Calculated properties

Formula; Space group; Case; Method; Remark; Computed lowest direct bandgap [eV]
Ba2TiSnO6; Amm2; -1% uniaxial strain along [001]; r²SCAN; -; 3.215
SnGeSi4; P3m1; -; HSE06; doubtful: the step to a band edge, which was taken from another method's bands, may not hold here; 0.854